First-principles data

r2SCAN+rVV10//rev-vdW-DF2 run on the reaction Si3H8* + F* → SiH3SiH2SiH2* + HF* on Si-terminated IrSi(011) (axes b < a < c) precovered with 5.1 F per nm², 1.57 nm² cell (remark: the same calculation in rev-vdW-DF2 missed its lab check on clean surfaces' barriers; the barrier may be too high, as the path starts above the reactants' lowest state; the layer rearranges into a higher form than its reference, and a lower one may exist; only an estimate, as no saddle converged; the clean surface's value is doubtful; further bonds break past the saddle) finished: change in transition-state energy from the clean surface, with both energies relative to the gas = 0.35 eV